Calculated properties

SbSeCl [R-3m], sheet, 2 layers; DFT-LDA; electron affinity (EA) 4.92 eV
tetragonal ordered InAs₀.₅Sb₀.₅ [I4̄2d, tetragonal], (110)-oriented surface, 11.2 Å film; r2SCAN meta-GGA; electron affinity (EA) 4.00 eV
Al3BNP3 [Cm], (010) surface, 7.0 Å film; HSE12; electron affinity (EA) 3.84 eV
AuAlClBr₃, point defect I_Br (site 2 of 3) in a sheet, 1 in 18; DFT-LDA (remark: doubtful); electron affinity (EA) 3.85 eV
monoclinic ordered Hf₀.₂₅Zr₀.₂₅Ti₀.₅S₂ [C2/m, monoclinic], two-dimensional crystal, 1 layer; rVV10; electron affinity (EA) 5.78 eV
In2PAs [Pca21], (100) surface, 3.6 Å film; r2SCAN meta-GGA; electron affinity (EA) 3.58 eV
ZrS₂I₂, point defect Br_I in a sheet, 1 in 12; HSE12; electron affinity (EA) 4.23 eV
Sc6ReO12 [R-3], (11-20) surface, 9.2 Å film; DFT (PBEsol); electron affinity (EA) 2.43 eV
tetragonal MgBeSe₂ [I4̄2d, tetragonal], (110)-oriented surface, 10.0 Å film; r2SCAN meta-GGA; electron affinity (EA) 2.94 eV
AlSiCN [P3m1], (11-20) surface, 7.7 Å film; DFT (PBEsol); electron affinity (EA) 3.34 eV
Fr₂SnI₄, (100)-oriented slab, about 9 Å thick (on the ordered crystal's own axes), with Cl for the outermost I; HSE06 hybrid DFT; electron affinity (EA) 2.90 eV
orthorhombic Rb₂MgClBr₃ [Immm, orthorhombic], (100)-oriented surface, 12.5 Å film; HSE12+SOC; electron affinity (EA) 1.66 eV